With r2SCAN+rVV10 shifted to the HSE06 gap, we obtain for monoclinic K2Sm2NpSe6 (C2/m) a refractive index along c* at a wavelength of 589 nm of 2.22, a refractive index for 589 nm light polarised parallel to the a-axis of 2.51 and a n (E ∥ b, λ = 589 nm) of 2.51.

With r2SCAN shifted to the HSE06 gap, we obtain for Rb2BiWO4(PO4) (Ibca) a refractive index for 589 nm light polarised parallel to the a-axis of 1.81, a n (E ∥ b, λ = 589 nm) of 1.84 and a real part of the refractive index for E ∥ c at 589 nm of 1.80.